First-principles data

MgSn2O3 (C2/m) (-1% biaxial strain in the (001) plane) was studied in HSE06+D3, where its CBM effective mass equals 0.67 m0. CdGeCl6 (R-3, #148) was studied in GLLB-SC, where its CBM effective mass equals 0.56 m0. AlAsO4 (aluminum arsenate) (C222_1, #20) was studied in HLE16, where its CBM effective mass equals 0.87 m0. Y2Sc3Ga2N7 (I4mm, #107) was studied in r²SCAN, where its CBM effective mass equals 0.18 m0.